Simulation summary

Task: estimate the DFT-PBE result for a sheet of ZrS2 (+4% uniaxial strain along a shortest lattice vector, other dimensions held).
Answer: calculated minimum direct energy gap 1.496 eV

Task: estimate the DFT-r2SCAN result for C15 ScAl2 ((001) in-plane biaxial strain of +4.5%, no out-of-plane cell relaxation) (remark: without LO-TO splitting).
Answer: ω_max(Γ) 411 cm-1